First-principles data

| formula | symmetry | functional | remark | enthalpy of mixing ΔH$_{mix}$ from the P63/mmc end members LaHI$_{2}$ and ScHI$_{2}$ [meV per atom] |
|---|---|---|---|---|
| LaSc3H4I8 | Imm2 | LDA | doubtful: it includes the strain energy of another functional's geometry | 31.69 |